Calculated properties

- HfTiNbPd (P4mm), (110) surface, 4.6 Å film: HSE06 hybrid DFT computed band gap 0.00 eV
- scandium(III) sulfide (Sc₂S₃) (No. 15), (010) surface plane, 16.3 Å slab: WC electron affinity 4.43 eV
- (010)-oriented Sr₂Cu surface (No. 12), 6.4 Å slab: r2SCAN+D3(BJ)-ATM work function 2.75 eV
- VCo2 (C2/m): r2SCAN meta-GGA (remark: doubtful) net moment 0.77 μB per atom
- NbNi₃ (No. 69): r2SCAN meta-GGA lattice constant a 5.097 Å, lattice constant b 5.096 Å, lattice constant c 7.423 Å, density 9.267 g/cm³, mean distance to the nearest neighbour 2.548 Å, mean distance from Nb to its 12 nearest neighbours 2.574 Å
- Sr₂OTe (No. 63): SevenNet-0+D3(BJ) (machine-learned potential) volume 27.9 Å³ per atom
- Pt₂SnBi (No. 59): MS-PBEl density of states within about 0.2 eV of the Fermi level 0.431 states/eV per atom
- Ba₂HfZrF₁₂ (No. 21): vdW-DF-cx (remark: doubtful: it relaxed to a cell whose proportions differ from the given one's by over 8%) volume 14.4 Å³ per atom